DFT results

PET-OMAD-S (machine-learned potential) predicts that Ag4SiGeSe2Te4 (space group Cm) has a formation energy per atom of -0.05 eV atom⁻¹.